formula & system & functional & remark & isotropic ¹⁷⁷Hf hyperfine coupling a [MHz] & axial ¹⁷⁷Hf hyperfine coupling b (A∥ = a + 2b) [MHz] \\
\hline
monoclinic hafnium(IV) oxide & La atom occupying a Hf lattice site ($\mathrm{La_{Hf}}$), charge 0, spin 1/2, about C1 symmetry, nucleus: Hf with 7 O at 2.00 to 2.30 Å, 2.1 Å from the atom with the most spin & r2SCAN on HSE06 geometries & the isotropic part lacks core polarization & -19.8 & -1.07 \\